DFT results

* orthorhombic PbAl2S4 (space group Cccm): r2SCAN, averaged at 300 K average effective mass of holes 1.13 m₀
* PbInBr3 (space group R3c): r2SCAN, averaged at 300 K average effective mass of holes 1.789 m₀
* Cs2AgGaCl6 (space group Fm-3m): r2SCAN+rVV10, averaged at 300 K average effective mass of holes 0.88 m₀
* LiSi2N3 (space group Cmc21): r2SCAN, averaged at 300 K average effective mass of holes 1.97 m₀
* tetragonal BaLa2Sn3O10 (space group P4/mmm): a calculation of effective masses (r2SCAN on HSE06's structure, without spin-orbit coupling) average effective mass of holes 4.32 m₀, electron DOS mass 0.29 m₀, electron effective mass in the lightest direction 0.29 m₀, maximum directional electron effective mass 0.32 m₀, vertical energy gap from the conduction band edge to the next band up 1.13 eV, hole density-of-states effective mass 12.58 m₀
* Ruddlesden-Popper dibarium stannate: r2SCAN, averaged at 300 K average effective mass of holes 2.21 m₀
* hexagonal LaMg3N3 (space group P6_3/m): a calculation of effective masses (r2SCAN on HSE06's structure, without spin-orbit coupling) average effective mass of holes 1.01 m₀, electron DOS mass 0.39 m₀, electron effective mass in the lightest direction 0.38 m₀, maximum directional electron effective mass 0.51 m₀, vertical energy gap from the conduction band edge to the next band up 1.41 eV, hole density-of-states effective mass 1.68 m₀
* orthorhombic GaTeCl (space group Pnnm): r2SCAN, averaged at 300 K average effective mass of holes 0.50 m₀
* Cs2Sn2O3 (space group Pmmn): r2SCAN+rVV10, averaged at 300 K average effective mass of holes 0.34 m₀
* ilmenite-type calcium metastannate: a calculation of effective masses (r2SCAN on HSE06's structure, without spin-orbit coupling) average effective mass of holes 3.63 m₀, electron DOS mass 0.39 m₀, electron effective mass in the lightest direction 0.37 m₀, maximum directional electron effective mass 0.46 m₀, vertical energy gap from the conduction band edge to the next band up 3.47 eV, hole density-of-states effective mass 16.58 m₀
* triclinic InGa2Se3 (space group P1): r2SCAN+rVV10, averaged at 300 K average effective mass of holes 0.36 m₀
* TlIn3I4 (space group Pm): r2SCAN+rVV10, averaged at 300 K average effective mass of holes 0.34 m₀